Simulation summary

LiNd2RuO6 (space group P2_1/c)
functional: r²SCAN
remark: may include the filling of a band
Li extraction potential at the weakest-binding occupied site: 4.62 V
binding energy of the most weakly bound Li atom: 4.62 eV